First-principles data

r2SCAN+rVV10//rev-vdW-DF2 run on the reaction CH3CNHCH2* → CH3CNHCH* + H* on Ru(0001) (remark: the same calculation in rev-vdW-DF2 missed its lab check) finished: forward barrier E_a,fwd, referenced to the adsorbed reactant = 0.46 eV
optB88-vdW//rev-vdW-DF2 run on on Mo(111), the step Mo(cyclo-CCHCHCHCH)(a) → Mo(a) + cyclo-CCHCHCHCH(a) (remark: the same calculation in rev-vdW-DF2 missed its lab check; the saddle has no imaginary mode on a rigid slab) finished: forward barrier E_a,fwd, referenced to the adsorbed reactant = 0.75 eV